Within HSE06, an Y-for-Al substitution (Y_Al) in wurtzite AlN (P6₃mc) (charge +1, spin 1/2, about Cs symmetry, nucleus: N with 4 Al at 1.85 to 1.91 Å, 2.78 Å from the atom with the most spin, mean of 2 alike) is found to have an isotropic ¹⁴N hyperfine coupling a of 2.98 MHz, an axial ¹⁴N hyperfine coupling b (A∥ = a + 2b) of 3.87 MHz, a quadrupole coupling eQVzz/h of ¹⁴N of 0.19 MHz, a field-gradient asymmetry η of 0.66, a net spin on the atom (in its Voronoi cell) of 0.068 electrons and a net s spin on the atom (in its PAW sphere) of 0.002 electrons.

A N antisite on the B site adjacent to a B monovacancy (N_B–V_B) in h-BN (P6₃/mmc) (at the measured lattice, charge -2, spin 1/2, about C1 symmetry, nucleus: N with 3 B at 1.43 to 1.46 Å, 2.85 Å from the atom with the most spin) was studied in PBEsol on HSE06 geometries, where its isotropic ¹⁴N hyperfine coupling a equals -0.17 MHz, its axial ¹⁴N hyperfine coupling b (A∥ = a + 2b) equals 1.72 MHz, its quadrupole coupling eQVzz/h of ¹⁴N equals 0.09 MHz and its net spin on the atom (in its Voronoi cell) equals 0.033 electrons.

A Mn-for-Ga substitution adjacent to a Ga monovacancy (Mn_Ga–V_Ga) in wurtzite GaN (P6₃mc) (charge +2, spin 5/2, about Cs symmetry, nucleus: N with 3 Ga at 1.93 to 1.94 Å, 5.13 Å from the atom with the most spin) was studied in HSE06 (remark: a state with opposed spins is lower; the ground state is unsure), where its isotropic ¹⁴N hyperfine coupling a equals 6.77 MHz, its axial ¹⁴N hyperfine coupling b (A∥ = a + 2b) equals 7.83 MHz, its quadrupole coupling eQVzz/h of ¹⁴N equals 4.49 MHz, its field-gradient asymmetry η equals 0.02, its net spin on the atom (in its Voronoi cell) equals 0.876 electrons and its net s spin on the atom (in its PAW sphere) equals 0.023 electrons.